DFT results

InGaZnO4 in P2/m, W on In's site next to a vacancy of Ga, Ga and Zn ordered in rows, charge -1, spin 1/2, on the In site with 6 O at a mean 2.19 Å, about C1 symmetry, nucleus: Zn with 4 O at 1.96 to 2.01 Å, 3.62 Å from the atom with the most spin
functional: DFT-HSE06
remark: sensitive to the k-mesh
quadrupole coupling eQVzz/h of ⁶⁷Zn: 6.98 MHz
field-gradient asymmetry η: 0.65
net spin on the atom (in its Voronoi cell): 0.002 electrons
net s spin on the atom (in its PAW sphere): 0.001 electrons
net p spin on the atom (in its PAW sphere): 0.001 electrons

rutile GeO2 in P4_2/mnm, Ir substituting for Ge (IrGe), charge -1, atom: O with 2 Ge at 1.84 to 1.85 Å and 1 Ir at 2.01 Å, 2.0 Å from the defect
functional: HSE06 ΔSCF on r2SCAN geometries
remark: such values missed their lab check
core-level O 1s binding-energy shift (relative to the perfect crystal): -0.69 eV

α-cristobalite SiO2(101) surface with 4.9 single silanol groups/nm², reaction Mg-O-H* + SiMe3(NMe2) → Mg-O-SiMe3* + HNMe2 (next cycle's ligand exchange; following O-H* + MgCp2 → O-Mg(C5H5)* + CpH and then O-Mg(C5H5)* + H2O → O-Mg(OH)* + CpH; the grafted Mg is bonded to two O and one OH of the surface), in-plane supercell area of 1.63 nm²
functional: HSE06-D3(BJ)//r2SCAN+rVV10 with a ωB97M-V cluster correction
remark: not checked against measurements; other bonds change too; the reference surface relaxed to a lower form; the starting fragment isn't quite the equation's
reaction energy (from the separated reactants to the separated products): -0.71 eV
reaction energy (from the separated reactants to the adsorbed products, before desorption): -1.58 eV
desorption energy of the gaseous product: 0.87 eV

CH3CH2I(ads) → C2H5(ads) + I(ads) on MeCp-covered Rh(111) (1.9 MeCp/nm²), in-plane cell area 1.57 nm²
functional: optB88-vdW//rev-vdW-DF2
remark: the same calculation in rev-vdW-DF2 missed its lab check on clean surfaces' barriers
activation barrier from the adsorbed reactant: 0.35 eV
reverse activation barrier from the separately adsorbed products: 1.68 eV

second intermediate in the aqueous cleavage of the Si-O bond of Si(OH)3-OSO2OH (a cluster model of SiO2 in sulfuric acid) by HO2⁻ (keeping its O-O bond), 3 further explicit waters, etchant at 1 mol/L, associative path; at this point: adduct
functional: B3LYP-D4/C-PCM
Si-O distance (bond to the leaving group): 1.872 Å

5-fold site on the GaF3(01-12) surface, ligand transfer F* + AlCl3 → Cl* + AlFCl2, which hands Cl to a top Ga atom (originally bonded to 5 F), surface area of 2.01 nm² per cell
functional: RPBE//r2SCAN+rVV10
remark: r2SCAN+rVV10 missed its lab check on barriers; no saddle was found; the ligand ends on another atom
activation barrier (from the adsorbed state): 0.29 eV

wurtzite ZnO, Ir substituting for Zn (IrZn), charge 0, spin 3/2, about C3v symmetry, nucleus: O with 4 Zn at 1.97 to 1.98 Å, 3.31 Å from the atom with the most spin
functional: DFT-HSE06
principal ¹⁷O hyperfine value (smallest in size): -1.40 MHz
principal ¹⁷O hyperfine value (middle in size): -1.40 MHz
principal ¹⁷O hyperfine value (largest in size): -2.73 MHz
core-polarization part of the isotropic ¹⁷O hyperfine coupling: 0.10 MHz

ordered Mg0.5Zn0.5Se in P-4m2, Sn substituting for Se (SnSe), alloy with an ordered atomic arrangement
functional: DFT-HSE06
emission width at 300 K (electron capture at charge +1): 0.43 eV